TiBr$_{4}$ on Si-terminated C54 TiSi$_{2}$(111) with a preadsorbed hydrogen density of 17.6 × 10¹⁴ atoms/cm², surface cell area 1.36 nm² by RPBE//rev-vdW-DF2 (remark: the layer has a lower arrangement that the search missed; the search may have missed a lower arrangement of the layer; may include a further rebuilding of the surface; a rough estimate, and no saddle; the path's top lies elsewhere) → energy barrier for the molecule to penetrate the adlayer, relative to the gas phase 1.71 eV